r2SCAN predicts that BeZn<sub>4</sub>Se<sub>3</sub>Te<sub>2</sub> (space group Imm2, orthorhombic) has a conduction-band effective mass of 0.16 mₑ.
HISS gives AgSnSb<sub>2</sub> (space group Cmmm, orthorhombic) an average volume per atom of 26.0 A^3/atom.
r2SCAN predicts that CoPt2Sn (space group P4/mmm) (on the lattice of RhPt2Sn) has a lowest Γ-point phonon frequency excluding acoustic modes (imaginary reported as negative) of 17.47 1/cm.
optPBE-vdW gives AlS (space group P63/mmc) (at 6 GPa) an average volume per atom of 19.8 A^3/atom.